Formula, Case, Functional, Remark, Result
MoO2I2* → MoO2I* + I* on Mo(110) precovered with 23.2 B/nm², 1.12 nm² cell, optB88-vdW//rev-vdW-DF2, "the same calculation in rev-vdW-DF2 missed its lab check on clean surfaces' barriers; the path may rise further; only an estimate, as no saddle converged", forward activation barrier from the adsorbed reactant 0.15 eV; ETS − E(gas-phase reactant) -1.57 eV
dissociation of adsorbed CH3N into CH2N* and H* on Si-terminated t-MoSi2(112) (tetragonal), -, optB88-vdW//rev-vdW-DF2, "the same calculation in rev-vdW-DF2 missed its lab check; the surface itself rearranges; the barrier may be too low, as DFT didn't follow the whole path", forward activation barrier from the adsorbed reactant 1.40 eV
the reaction Ru(CO)* → Ru* + CO* on Ru(10-11), -, optB88-vdW//rev-vdW-DF2, the same calculation in rev-vdW-DF2 missed its lab check, forward activation barrier from the adsorbed reactant 0.08 eV
the reaction cyclo[CH(O)CH2CH2CHCHCH2CH2CH]* → cyclo[CCH2CH2CH(O)CHCH2CH2CH]* + H* on Rh(111), -, rev-vdW-DF2, this method missed its lab check, forward activation barrier from the adsorbed reactant 0.28 eV